When tetragonal MoCrNb₄B₄ (P4/m) (on the lattice of Nb4CrCuB4) is calculated with r2SCAN+rVV10, the mean density of states in a window of roughly ±0.2 eV centred on EF is 0.316 states/eV per atom.

We ran BEEF-vdW on orthorhombic HNiO₂ (Pmn2₁) and found that its mean density of states in a window of roughly ±0.2 eV centred on EF is 0.309 states/eV per atom.

When monoclinic Al₅Ag₃IrRu (Cm) is calculated with DFT (PBEsol), the mean density of states in a window of roughly ±0.2 eV centred on EF is 0.344 states/eV per atom.

We ran HSEsol on tetragonal Au₃Li₂Er (P4/mmm) (remark: not the ground state; doubtful: the run may have ended in a false, metastable or unconverged electronic or spin state) and found that its mean density of states in a window of roughly ±0.2 eV centred on EF is 0.480 states/eV per atom, its DOS spin polarization near EF is -47.93 % and its highest spin magnetic moment among all atomic sites is 2.381 μ_B.

We ran MS-PBEl on Mo2V2C3 (R3m) and found that its mean density of states in a window of roughly ±0.2 eV centred on EF is 0.573 states/eV per atom.

When orthorhombic AlB₄Sb₃P₂ (Fmm2) is calculated with DFT (LDA), the mean density of states in a window of roughly ±0.2 eV centred on EF is 0.283 states/eV per atom.

When orthorhombic BiAu₃O₆ (Cmmm) is calculated with DFT (r2SCAN), the mean density of states in a window of roughly ±0.2 eV centred on EF is 0.482 states/eV per atom.

When monoclinic MoWTi₂C₄ (C2/m) is calculated with hybrid DFT (HSE06), the mean density of states in a window of roughly ±0.2 eV centred on EF is 0.240 states/eV per atom.

When trigonal Ga₂Ir₂Ge (P3̄m1) is calculated with SG4 (remark: doubtful: it relaxed to a cell whose proportions differ from the given one's by over 8%), the mean density of states in a window of roughly ±0.2 eV centred on EF is 0.494 states/eV per atom.

When tetragonal Au₂Mg₂Ba (I4/mmm) is calculated with DFT (PBEsol), the mean density of states in a window of roughly ±0.2 eV centred on EF is 0.484 states/eV per atom.

We ran DFT (r2SCAN) on monoclinic MoHf₂ (C2/m) and found that its mean density of states in a window of roughly ±0.2 eV centred on EF is 0.811 states/eV per atom.

When monoclinic Ag₈ZrHf (C2/m) (+2.4% uniaxial strain along [100]) is calculated with DFT (r2SCAN), the mean density of states in a window of roughly ±0.2 eV centred on EF is 0.410 states/eV per atom and the uniaxial stress (+ tensile, − compressive) is 2.149 GPa.

We ran hybrid DFT (HSE06) on rhombohedral Al₄Rh₃ (R3̄m) and found that its mean density of states in a window of roughly ±0.2 eV centred on EF is 0.388 states/eV per atom.

We ran hybrid DFT (HSE06) on Nb2Co3Cu (R-3m) and found that its mean density of states in a window of roughly ±0.2 eV centred on EF is 0.551 states/eV per atom, its GH is 108.1 GPa, its VRH-averaged elastic modulus E is 279.7 GPa, its elastic stiffness constant C11 is 376.5 GPa, its elastic stiffness constant C12 is 121.4 GPa and its elastic stiffness constant C13 is 159.9 GPa.

When rutile-type PdF₂ is calculated with DFT (LDA) (remark: doubtful: a missing or small moment may come from starting with too little spin, or none), the mean density of states in a window of roughly ±0.2 eV centred on EF is 0.754 states/eV per atom.

When orthorhombic BiTi₂Sb₃ (Fmm2) is calculated with r2SCAN+rVV10, the mean density of states in a window of roughly ±0.2 eV centred on EF is 0.312 states/eV per atom.

When cubic V₃Ge (Pm3̄n) (on the lattice of V3Sn) is calculated with WC, the mean density of states in a window of roughly ±0.2 eV centred on EF is 1.658 states/eV per atom.

When orthorhombic NbZr₂Sb (Ama2) is calculated with v2-sregTM, the mean density of states in a window of roughly ±0.2 eV centred on EF is 1.305 states/eV per atom.

When monoclinic Al₃Cu₄ (C2/m) is calculated with DFT (r2SCAN), the mean density of states in a window of roughly ±0.2 eV centred on EF is 0.246 states/eV per atom and the total energy with respect to the Immm structure is 17.70 meV/atom.

When tetragonal GaCu₄Mg₃ (I4/mmm) is calculated with hybrid DFT (HSE06), the mean density of states in a window of roughly ±0.2 eV centred on EF is 0.189 states/eV per atom, the GH is 46.66 GPa, the VRH-averaged elastic modulus E is 116.5 GPa, the elastic stiffness constant C11 is 156.6 GPa, the elastic stiffness constant C12 is 22.59 GPa and the elastic stiffness constant C13 is 59.88 GPa.

When orthorhombic Ti₂W₃Ta₃ (Immm) is calculated with r2SCAN+rVV10, the mean density of states in a window of roughly ±0.2 eV centred on EF is 0.996 states/eV per atom.

We ran BEEF-vdW on tetragonal Pd₃AuY₂ (P4mm) (+1% uniaxial strain along [100]) (remark: doubtful) and found that its mean density of states in a window of roughly ±0.2 eV centred on EF is 0.421 states/eV per atom.

We ran HISS on trigonal Ni₂Fe₇ (P3̄m1) (+1.2% biaxial strain in the (0001) plane) (remark: doubtful: the cells may be in different spin or electronic states, so their differences needn't come from the stated change) and found that its mean density of states in a window of roughly ±0.2 eV centred on EF is 0.255 states/eV per atom, its DOS spin polarization near EF is -20.74 % and its highest spin magnetic moment among all atomic sites is 3.231 μ_B.

We ran DFT (PBEsol) on cubic Ru₇Ir (Fm3̄m) (+1.5% shear strain between [110] and [001]) and found that its mean density of states in a window of roughly ±0.2 eV centred on EF is 0.980 states/eV per atom, its E_strained − E_unstrained is 2.654 meV/atom and its shear stress component is 4.170 GPa.

When tetragonal Sn₂Au₂Y (P4/nmm) (on the lattice of YCu2Sn2) is calculated with AM05, the mean density of states in a window of roughly ±0.2 eV centred on EF is 0.337 states/eV per atom.

We ran DFT (r2SCAN) on β-Cr₂N (+3% uniaxial strain along [1-100]) and found that its mean density of states in a window of roughly ±0.2 eV centred on EF is 0.982 states/eV per atom, its E_strained − E_unstrained is 8.572 meV/atom and its uniaxial stress (+ tensile, − compressive) is 9.954 GPa.

When orthorhombic CuNiY (Pmma) is calculated with r2SCAN+rVV10, the mean density of states in a window of roughly ±0.2 eV centred on EF is 0.622 states/eV per atom.

When orthorhombic NbTiSi₄ (F222) is calculated with DFT (PBEsol), the mean density of states in a window of roughly ±0.2 eV centred on EF is 0.259 states/eV per atom.

We ran DFT (r2SCAN) on hexagonal Ti₂S (P6₃/mmc) (on the lattice of Ti2Se) and found that its mean density of states in a window of roughly ±0.2 eV centred on EF is 0.808 states/eV per atom, its GH is 62.95 GPa, its VRH-averaged elastic modulus E is 153.4 GPa, its elastic stiffness constant C11 is 152.2 GPa, its elastic stiffness constant C12 is 56.15 GPa and its elastic stiffness constant C13 is 46.20 GPa.

We ran HSE12+SOC on monoclinic MoFeY₂CSi₂ (Cm) and found that its mean density of states in a window of roughly ±0.2 eV centred on EF is 0.252 states/eV per atom.

We ran TM on tetragonal Al₃LaMg₄ (P4/mmm) (-3% biaxial strain in the (100) plane, other dimensions held) and found that its mean density of states in a window of roughly ±0.2 eV centred on EF is 0.350 states/eV per atom and its ⟨σ∥⟩ (tension positive) is -4.226 GPa.

We ran BLYP on orthorhombic Au₃W (Pmmn) (+1.5% uniaxial strain along [010]) and found that its mean density of states in a window of roughly ±0.2 eV centred on EF is 1.236 states/eV per atom, its E_strained − E_unstrained is 1.333 meV/atom and its uniaxial stress (+ tensile, − compressive) is 1.493 GPa.